Computed values

We ran revPBE on the (110) face of NbP (niobium phosphide) [I4₁md] (slab thickness = 7.0 Å) and found that its E_vac − E_F is 3.81 eV.
We ran DFT (PBEsol) on a strontium-on-calcium substitution in 6R-calcium disilicide (1 in every 8 substituted) (remark: doubtful: it includes the strain energy of another functional's geometry) and found that its substitutional energy is 0.07 eV.
When the (100) face of α-sodium azide (slab thickness = 11.8 Å) is calculated with DFT-LDA, the computed VBM–CBM gap is 4.02 eV.
Measurements on Al (Fm-3m) find a bulk modulus of 75 GPa (293 K). When Al (aluminum) is calculated with MACE-MPA-0 (machine-learned potential), the bulk modulus K is 82 GPa.